monoclinic Zr3Ba2S8 [#12] (at 300 K) was studied in r2SCAN+rVV10, where its frequency at 50% cumulative lattice thermal conductivity for 100 nm grains equals 42 cm-1 and its frequency at 90% cumulative lattice thermal conductivity for 100 nm grains equals 142 cm-1.